[r2SCAN] tetragonal CaLa2Sn (P4/mmm): principal EFG component Vzz at the Ca site = -0.16 ×10²¹ V/m², Ca quadrupolar asymmetry parameter ηQ = 0.00, magnitude of e²qQ/h at the Ca site = 0.161 MHz, position of the highest-frequency peak in the calcium NQR spectrum = 0.034 MHz, principal EFG component Vzz at the La site = 9.73 ×10²¹ V/m², La quadrupolar asymmetry parameter ηQ = 0.22
[r2SCAN] tetragonal La2CrIr3As4 (P-4m2): principal EFG component Vzz at the La site = -1.34 ×10²¹ V/m², La quadrupolar asymmetry parameter ηQ = 0.91, magnitude of e²qQ/h at the La site = 6.66 MHz, position of the highest-frequency peak in the lanthanum NQR spectrum = 1.30 MHz, principal EFG component Vzz at the Cr site = -2.47 ×10²¹ V/m², Cr quadrupolar asymmetry parameter ηQ = 0.00
[r²SCAN+rVV10] tetragonal K2ZnGeTe4 (I-42m): principal EFG component Vzz at the Te site = 51.0 ×10²¹ V/m², Te quadrupolar asymmetry parameter ηQ = 0.59
[r²SCAN+rVV10] monoclinic C13H14CdCl2N2 (P2/c): principal EFG component Vzz at the Cl site = 6.59 ×10²¹ V/m², Cl quadrupolar asymmetry parameter ηQ = 0.73, magnitude of e²qQ/h at the Cl site = 13.0 MHz, position of the highest-frequency peak in the chlorine NQR spectrum = 7.06 MHz
[r²SCAN+rVV10] CsCuPaS4 (P21/m): principal EFG component Vzz at the Cs site = 6.15 ×10²¹ V/m², Cs quadrupolar asymmetry parameter ηQ = 0.61, magnitude of e²qQ/h at the Cs site = 0.510 MHz, position of the highest-frequency peak in the cesium NQR spectrum = 0.105 MHz, principal EFG component Vzz at the Cu site = -4.54 ×10²¹ V/m², Cu quadrupolar asymmetry parameter ηQ = 0.88
[r2SCAN] monoclinic Ag5In2Ga4 (C2/m): principal EFG component Vzz at the In site = 4.11 ×10²¹ V/m², In quadrupolar asymmetry parameter ηQ = 0.68, magnitude of e²qQ/h at the In site = 76.7 MHz, position of the highest-frequency peak in the indium NQR spectrum = 12.3 MHz
[r2SCAN] cubic Ta4Cu2N (Fd-3m): principal EFG component Vzz at the Cu site = 1.18 ×10²¹ V/m², Cu quadrupolar asymmetry parameter ηQ = 0.00, magnitude of e²qQ/h at the Cu site = 6.25 MHz, position of the highest-frequency peak in the copper NQR spectrum = 3.13 MHz, principal EFG component Vzz at the N site = -0.20 ×10²¹ V/m², N quadrupolar asymmetry parameter ηQ = 0.00
[r²SCAN+rVV10] monoclinic C17H13ClO2 (P21): principal EFG component Vzz at the Cl site = 34.1 ×10²¹ V/m², Cl quadrupolar asymmetry parameter ηQ = 0.09, magnitude of e²qQ/h at the Cl site = 67.5 MHz, position of the highest-frequency peak in the chlorine NQR spectrum = 33.8 MHz
[r²SCAN+rVV10] triclinic AuPaBr6 (P-1): principal EFG component Vzz at the Pa site = 27.4 ×10²¹ V/m², Pa quadrupolar asymmetry parameter ηQ = 0.28
[r²SCAN+U+rVV10] monoclinic RbBa2CrBr8 (P2/m): principal EFG component Vzz at the Rb site = 1.79 ×10²¹ V/m², Rb quadrupolar asymmetry parameter ηQ = 0.17, magnitude of e²qQ/h at the Rb site = 5.77 MHz, position of the highest-frequency peak in the rubidium NQR spectrum = 2.90 MHz, principal EFG component Vzz at the Ba site = -7.27 ×10²¹ V/m², Ba quadrupolar asymmetry parameter ηQ = 0.57
[r²SCAN+rVV10] monoclinic CsAg2ClF2 (P21/m): principal EFG component Vzz at the Cs site = -3.27 ×10²¹ V/m², Cs quadrupolar asymmetry parameter ηQ = 0.88, magnitude of e²qQ/h at the Cs site = 0.271 MHz, position of the highest-frequency peak in the cesium NQR spectrum = 0.053 MHz, principal EFG component Vzz at the Ag site = 4.52 ×10²¹ V/m², Ag quadrupolar asymmetry parameter ηQ = 0.74
[r²SCAN+rVV10] TaSiSe (P4/nmm): principal EFG component Vzz at the Se site = -1.19 ×10²¹ V/m², Se quadrupolar asymmetry parameter ηQ = 0.00